| Formula | Symmetry | System | Functional | Remark | Result |
|---|---|---|---|---|---|
| Ba$_{4}$Te$_{2}$I$_{3}$ | P$\bar{3}$m1 | partner: Ag(001) | r2SCAN meta-GGA | - | r²SCAN adhesion energy per unit area on silver (001) 0.11 J/m^2; W$_{ad}$/W$_{coh}$ with Ag(001) (r2SCAN) 0.06; interface energy γ$_{int}$ with the (001) face of silver from r²SCAN 0.90 J/m^2 |
| Cu$_{6}$Sn$_{5}$(001)/SrSiO$_{3}$(11$\bar{1}$) | - | - | r²SCAN+rVV10 | - | minimum interfacial distance 1.96 Å; interface dipole 0.769 eV |
| I41/amd Mg2NF(001) on Pm-3m SrTiO3(100) | - | - | r²SCAN+rVV10 with HSE06 band edges | - | band offset VBM(film) − VBM(substrate) 1.86 eV; band offset CBM(film) − CBM(substrate) 2.19 eV |
| wurtzite-derived magnesium germanium nitride | - | - | r2SCAN meta-GGA | - | ε$_{elec}$ from r2SCAN 4.63 |
| wolframite-type ZnWO₄(010) covered by cubic Tl₂PtCl₆(100) | - | - | r²SCAN+rVV10 with HSE06 band edges | - | band offset VBM(film) − VBM(substrate) 0.911 eV; band offset CBM(film) − CBM(substrate) -0.876 eV |
| 1L-InSe on a Pb(111) electrode | - | - | r²SCAN+rVV10 with HSE06 band edges | this method failed a lab check: a barrier's change between two contacts, against spectra | electron injection barrier 0.0761 eV; hole injection barrier 2.34 eV |
| Zn0.4375Cd0.5625Se/Hg0.6875Zn0.3125Se on InP(001) | - | - | HSE06 with spin–orbit coupling | - | band offset CBM(second layer) − CBM(first layer) -0.912 eV; band offset VBM(first layer) − VBM(second layer) -0.420 eV; theoretical energy gap of the first layer 1.68 eV; theoretical energy gap of the second layer 0.352 eV |
| Cu$_{2}$SiS$_{3}$(010) with an AlInAs$_{2}$(100) [zincblende (110)] overlayer | - | - | r²SCAN+rVV10 with HSE06 band edges | - | band offset VBM(film) − VBM(substrate) 0.188 eV; band offset CBM(film) − CBM(substrate) -0.920 eV |
| Al(100)/CsPbCl$_{3}$(100), coincidence cell 3 | - | - | r²SCAN+rVV10 | - | minimum interfacial distance 2.35 Å; interface dipole 0.328 eV |
| junction between β-AlGaO$_{3}$ and β-Al$_{0.25}$In$_{0.25}$Ga$_{1.5}$O$_{3}$ on a (010) β-Ga$_{2}$O$_{3}$ substrate | - | - | a dielectric-dependent hybrid with spin–orbit coupling | this method failed a lab check: barrier for holes | band offset VBM(first layer) − VBM(second layer) 0.00311 eV |
| Pb(111)/Os(0001) | - | - | r²SCAN+rVV10 | - | work of separation W$_{sep}$ 2.54 J/m^2; minimum interfacial distance 2.76 Å; contact potential difference Φ(film) − Φ(substrate) -1.72 eV |
| I-43m Pd16S7(110) on Fm-3m Al(111) | - | - | r²SCAN+rVV10 | - | work of separation W$_{sep}$ 3.21 J/m^2; minimum interfacial distance 2.33 Å; contact potential difference Φ(film) − Φ(substrate) 0.851 eV |
| SrAs(10$\bar{1}$0) with a LaYO$_{3}$(001) overlayer | - | - | r²SCAN+rVV10 with HSE06 band edges | - | band offset VBM(film) − VBM(substrate) -2.48 eV; band offset CBM(film) − CBM(substrate) 3.30 eV |
| F-43m GaN(110) on Pm-3m KMgF3(110) | - | - | r²SCAN+rVV10 with HSE06 band edges | - | band offset VBM(film) − VBM(substrate) 4.48 eV; band offset CBM(film) − CBM(substrate) -2.31 eV |
| Ta$_{2}$O$_{5}$(100) with a TiSi$_{2}$(001) (Fddd) overlayer | - | - | r²SCAN+rVV10 with HSE06 band edges | this method failed a lab check: a barrier's change between two metals on one substrate | electron injection barrier 0.714 eV; hole injection barrier 3.97 eV |
| TaNb$_{2}$VTe$_{8}$ | C2/m | - | r²SCAN+rVV10 | - | net spin moment 0.0 μB per atom |